Calculations on an N atom (bonded to 3 Si at 1.73 to 1.75 Å; 4.4 Å from the defect's centre; 1.0 Å into the 4H-SiC from the interface) at interstitial H (charge -1; 2.4 Å into the amorphous SiO2 from the interface) in a stack of nitrided SiO2 on 4H-SiC(11-20) with HSE06 ΔSCF (remark: atoms' shifts narrowly missed their lab check; one small model of the interface) yield a N 1s core-level shift relative to the same atom in the defect-free structure of -0.51 eV. Calculations on an N atom (in C6H18N3Sn; bonded to 2 C and Sn; one of 2 alike) of reacted Sn(NMe2)4 (split into C6H18N3Sn (on Ge and Si) and C2H6N (on Si)) on bare Si₀.₅Ge₀.₅(100) slab with surface dimers buckled in a p(2 × 2) pattern (θ = 0.82 nm⁻²) with PBEsol ΔSCF on r2SCAN+rVV10 geometries (remark: not checked against measurements; one random arrangement of the alloy; other products may be lower) yield a XPS chemical shift of N 1s relative to nitrogen bonded to 2 C and Sn in gaseous tetrakis(dimethylamino)tin of -0.35 eV. With PBEsol ΔSCF on r2SCAN+rVV10 geometries, we obtain for an N atom (bonded to 2 C and Hf, and to Si of the surface) of intact adsorbed HfCp(NMe2)3 on bare, unpassivated NiSi(010) (space group No. 62, Pnma setting, b shortest) (θ = 0.44 nm⁻²) (remark: not checked against measurements; the thin slab distorts; the surface is metastable, as it has a lower form) a core-level N 1s binding-energy shift (relative to N bonded to 2 C and Hf in gaseous HfCp(NMe2)3, a mean over 3 such atoms, after adding the adsorbate-free surface's work function) of 1.35 eV. With r2SCAN ΔSCF on r2SCAN+rVV10 geometries, we obtain for an N atom (bonded to 2 C and Hf; one of 3 alike) of intact adsorbed Hf(NEtMe)4 on hydroxylated monoclinic HfO2(-111), with 2.3 terminal OH, 2.3 bridging OH and 2.3 H2O per nm² (coverage 0.76 per nm²) (remark: not checked against measurements; at best metastable, as a reacted form is lower; a bond of the surface opens) a nitrogen 1s core-level shift (CLS) from the N site with 2 C and one Hf as nearest neighbours in an isolated Hf(NEtMe)4 molecule of -0.62 eV, an initial-state contribution to the N 1s core-level shift relative to N bonded to 2 C and Hf in gas-phase Hf(NEtMe)4 of 0.18 eV and a screening part of the N 1s CLS (ref. N bonded to 2 C and Hf in TEMAH gas) of -0.80 eV. With r2SCAN ΔSCF on r2SCAN+rVV10 geometries, we obtain for an N atom (bonded to 2 C and Ti) of intact adsorbed Ti(NMe2)4 on beta-Si₃N₄ (0001) (clean surface) (θ = 0.67 nm⁻²) (remark: not checked against measurements; the surface is metastable, as it has a lower form; at best metastable, as a reacted form is lower; less sure, as electrons probably drifted into a level that the hole pulls down) a N 1s core-level shift (CLS) referenced to N bonded to 2 C and Ti in a free Ti(NMe2)4 molecule of 2.06 eV and a final-state (screening) part of the N 1s shift (relative to N bonded to 2 C and Ti in gaseous Ti(NMe2)4) of -1.24 eV. With PBEsol ΔSCF on HSE06 geometries, we obtain for an N atom (bonded to 3 Ga at 1.91 to 1.97 Å and 1 Al at 1.93 Å; 2.3 Å from the defect's centre; 1.6 Å into the Al0.25Ga0.75N from the interface at the N face (000-1) of GaN) at interstitial H (charge -1; 0.3 Å into the Al0.25Ga0.75N from the interface at the N face (000-1) of GaN) in a stack of pseudomorphic Al₀.₂₅Ga₀.₇₅N/GaN(0001) (remark: atoms' shifts narrowly missed their lab check; one small model of the interface; the alloy is an ordered stand-in; includes this model's interface dipole) a N 1s core-level shift relative to the mean binding energy inside defect-free GaN of -0.83 eV, a nitrogen 1s chemical shift excluding final-state screening, referred to the average photoemission line inside the GaN without the defect of -0.93 eV and a final-state contribution to the N 1s binding-energy shift relative to the mean line inside defect-free GaN of 0.10 eV. With r2SCAN ΔSCF, we obtain for the (Ga_Al + Si_Al) complex in wurtzite aluminum nitride [P6₃mc] (charge -1, atom: N with 1 Si at 1.68 Å, 2 Al at 1.88 Å and 1 Ga at 2.18 Å, 1.7 Å from the defect) (remark: such values missed their lab check) a N 1s BE shift vs. pristine crystal of -1.00 eV, an initial-state N 1s binding-energy shift with respect to the pristine crystal of -0.74 eV and a final-state relaxation contribution to the N 1s BE shift from the perfect-lattice value of -0.26 eV. With PBEsol ΔSCF on r2SCAN geometries, we obtain for an N atom (bonded to 6 Ti at 2.15 to 2.17 Å; 3.0 Å from the defect's centre; 3.5 Å into the electrode from the electrode's outer plane that the polarization points away from) at O on N's site (3.5 Å into the electrode from the electrode's outer plane that the polarization points towards) in a stack of TiN(111)/Hf₀.₅Zr₀.₅O₂ (orthorhombic)/TiN(111) + 5.6 O/nm² (remark: atoms' shifts narrowly missed their lab check; one small model of the interface; the oxide has a head-to-head domain wall) a N 1s core-level shift relative to the same atom in the defect-free structure of 0.05 eV, a contribution of initial-state effects to the nitrogen 1s XPS shift compared with the same atom without the defect of 0.04 eV and a screening part of the defect-induced N 1s core-level shift (same atom, with vs. without the defect) of 0.01 eV. With PBEsol ΔSCF on r2SCAN+rVV10 geometries, we obtain for an N atom (in a molecule with no bond to the surface; bonded to 2 C and Mo; accepting an H bond from O; one of 2 alike) of intact adsorbed Mo(NtBu)2(NMe2)2 on SiO₂(101) (α-cristobalite, single SiOH: 4.9 nm⁻²) (θ = 0.61 nm⁻²) (remark: not checked against measurements) a ΔEB(N 1s) vs. N bonded to 2 C and Mo in gas-phase Mo(NtBu)2(NMe2)2 of 0.84 eV. With HSE06 ΔSCF on r2SCAN geometries, we obtain for the (N_O + Y_Al) complex in α-alumina [R3̄c] (charge +1, atom: N with 1 O at 1.57 Å, 3 Al at 1.89 to 1.94 Å and 1 Y at 2.19 Å, part of the defect) (remark: such values missed their lab check) a N 1s core-level binding energy shift relative to substitutional N on the O site in charge state -1 of 4.86 eV. Calculations on an N atom (in C11H24HfN3; bonded to 2 C and Hf; N-C 1.43 to 1.44 Å, N-Hf 2.10 Å) of reacted HfCp(NMe2)3 (turned into C11H24HfN3 (with H from the slab, on O)) on hydroxylated monoclinic ZrO2(-111), with 4.5 bridging OH per nm² (coverage 0.75 per nm²) with HSE06 ΔSCF on r2SCAN+rVV10 geometries (remark: not checked against measurements; other products may be lower) yield a core-level shift of N 1s, referenced to N bonded to 2 C and Hf in isolated HfCp(NMe2)3, mean of 3 such atoms of -0.83 eV. With PBEsol ΔSCF on r2SCAN+rVV10 geometries, we obtain for an N atom (bonded to 2 C and Si; one of 3 alike) of intact adsorbed SiH(NMe2)3 on bare TiSi₂ (001) substrate (C54 phase) (θ = 0.64 nm⁻²) (remark: not checked against measurements; the thin slab distorts; the surface is metastable, as it has a lower form; the hole is probably overscreened in this small cell) an EB(N 1s) + Φ(adsorbate-free surface) − EB(N 1s, N bonded to 2 C and Si in gas-phase SiH(NMe2)3) of -0.59 eV.